free-standing Hf0.5Zr0.5O2 slab (parent phase: polar orthorhombic Pca21, orientation: (111), cation layers: 5), polar axis c, Hf and Zr in alternate planes, with 4 HF taken up on each face per 45 Å² cell; r²SCAN+rVV10 (remark: not checked against measurements; includes the effect of the field from its faces' net charge); excess stress per surface in the direction of the 7.14 Å cell edge (positive values tensile): -0.91 N/m; magnitude of the shear component of the excess stress per face along the 7.14 Å axis: 0.10 N/m